First-principles data

## an isolated pair of neutral He and Xe atoms, lowest electronic state found, spin-unrestricted
scalar-relativistic r2SCAN results
2M_S at R = 2.2 Å: 0.00
2M_S at R = 2.4 Å: 0.00
2M_S at R = 2.6 Å: 0.00
2M_S at R = 2.8 Å: 0.00
2M_S at R = 3 Å: 0.00
2M_S at R = 3.25 Å: 0.00

## reaction Ru(CH3)Cp(CO)2* → RuCp(CO)2* + CH3* on Ru(0001)
harmonic transition-state theory on RPBE//rev-vdW-DF2 results
remark: it probably has a faster way to split
log10 k_fwd (s⁻¹) at 200 °C: 9.2
log10 k_fwd (s⁻¹) at 300 °C: 9.9
log10 k_fwd (s⁻¹) at 400 °C: 10.3
log10 of the reverse reaction rate per site in s⁻¹ at unit coverages and 300 °C: -2.1
reactive sticking coefficient at 300 °C (log10): -5.7

## an As dangling bond (backed by three Ga) near the interface of HfO2 on GaAs(110), 1.2 Å into the GaAs from interface 2, the lower (110) face of GaAs against HfO2, total charge 0, reaction: As• + H2 → As-H + H
hybrid DFT (HSE06) results
remark: one path at one site in one model; the dangling bond's spin starts on another atom; the released atom ends up bonded, not free; not checked against measurements
EIS relative to neutral DB + H2(g): 0.43 eV
ETS relative to neutral DB + H2(g): 1.20 eV
FS energy referenced to the separated reactants, neutral dangling bond and gas-phase H2: 0.32 eV
reaction energy ΔEr with non-interacting reactants and non-interacting products: 1.53 eV

## atomic H adsorbed on Si-terminated CoSi2(111) precovered with 1.3 Co(Cp) per nm², lateral cell area: 1.49 nm²
rev-vdW-DF2 results
q_Bader(ads): -0.43 e
adsorption-induced work function change: -0.05 eV
harmonic ν_max of the adsorbate: 1534 cm^-1

## gaseous Ni(SiH3)2(PF3)3
ωB97X-D3(BJ) results
μ_tot: 0.00 D

## rhombohedral Pb2ZrTiO6 in R3m, rhombohedral, substitutional Sb on the Pb site (SbPb), lattice site of multiplicity 3 and Wyckoff letter a, bonded to 9 O, bond lengths averaging 2.77 Å
DFT (r2SCAN) results
closest antimony–oxygen distance, charge state +3: 1.97 Å
displacement of Sb from the lattice site in charge state +3: 0.75 Å
closest antimony–oxygen distance, charge state +1: 2.02 Å
displacement of Sb from the lattice site in charge state +1: 0.39 Å

## non-crystalline In–Ga–Zn oxide with [In]:[Ga]:[Zn] = 1:3:2, Ga atom (bonded to 5 O; 3.95 Å from the defect) at interstitial H (charge -1; as a hydroxyl; nearest metals Zn at 2.6 Å, Ga at 2.6 Å, Ga at 2.7 Å, In at 3.3 Å and In at 3.3 Å)
HSE06 on r2SCAN geometries results
remark: such values missed their lab check; a learned potential made the glass; metals trap two of the electrons, and in HSE06 such forms are almost never as stable as charge +1
⁷¹Ga QCC (C_Q): 12.8 MHz

## gas-phase reaction TaCl4(NiPr2) → TaHCl4 + iPrN=CMe2
transition-state theory on CCSD(T)//PBE0-D3(BJ) results
remark: not checked against measurements; the saddle lies below the separated products
log10 of the high-pressure-limit rate constant in s⁻¹ at 200 °C: -8.0
log10 of the high-pressure-limit rate constant in s⁻¹ at 300 °C: -4.3
log10 of the high-pressure-limit rate constant in s⁻¹ at 400 °C: -1.7

## amorphous Al2O3 with 7.2 F per nm², surface Al atom (bonded to F and 3 O, and to C of the adsorbate; 1.4 Å below the adsorbate-free surface's top heavy atom) beside intact adsorbed AlMe3, coverage 0.90 per nm²
PBEsol ΔSCF on r2SCAN+rVV10 geometries results
remark: its lab check passed, but had no case like this; one small patch, and a learned potential made the glass; the surface is metastable, as it has a lower form; partly dissociated, with a bond stretched by over 18%; at best metastable, as a reacted form is lower; a bond of the surface opens
Al 2p3/2 chemical shift referenced to the substrate's own Al 2p3/2 line: -0.09 eV

## non-crystalline In–Ga–Zn oxide with [In]:[Ga]:[Zn] = 1:1:2, In atom (neighbours O at 2.04, 2.09, 2.12, 2.14 and 2.31 Å; nearest metal Zn at 2.92 Å; 4.61 Å from the defect) at an O vacancy (charge +1; the missing O was bonded to 2 Ga and 1 Zn; nearest metals Ga at 1.7 Å, Ga at 2.2 Å, Ga at 3.1 Å, Zn at 3.3 Å and Zn at 3.4 Å)
LAK on r2SCAN geometries results
remark: a learned potential made the glass; this form is never the stable one in HSE06
integrated s spin density within the atom's PAW sphere: 0.005 electrons
α minus β p-electron population in the atom's PAW sphere: 0.002 electrons
d spin density integrated over the atom's PAW sphere: 0.001 electrons

## pristine molybdenum (110) substrate, B atom (in B2H5; bonded to 3 H and B, and to 2 Mo of the surface) of reacted B2H6 (split into B2H5 (on Mo) and H (on Mo)), coverage = 0.89/nm2
r2SCAN+rVV10 results
remark: other products may be lower
smallest bond length d(B–H): 1.20 Å
longest B-H bond distance: 1.40 Å
length of the B–B bond: 1.82 Å
shortest B(adsorbate)–Mo(surface) bond length: 2.29 Å
longest B–Mo bond length to the surface: 2.46 Å
height above the topmost non-hydrogen atom of the adsorbate-free surface: 2.0 Å

## pre-reactive complex in the gas-phase reaction of MoO2Br2 with SiF(OH)(OSiH3)2 to give MoO(OSiF(OSiH3)2)(OH)Br2, singlet; second reactant: a molecular model of a silanol beside a fluoride; surface modeled: silica
ωB97X-D3(BJ) results
molar entropy at 298 K and 1 bar referenced to the isolated reactants: -192.6 J/(mol K)
overall charge on the first reactant's atoms by Hirshfeld (stockholder) partitioning: 0.00 e